Computed values

With r2SCAN+rVV10, we obtain for the IrO2(110)-supported W_3 cluster (bare support) (lowest flat-lying form) (remark: may include a change of the surface itself; the thin slab distorts) a shortest W-W bond length in the cluster of 2.31 Å, a shortest bond length to surface O of 1.95 Å, a Q_Bader of the cluster of 3.61 e, a net spin magnetisation of the cluster by Hirshfeld partitioning of 1.7 Bohr magnetons and an E_adh, frozen free-cluster reference (positive = bound) of 15.60 eV.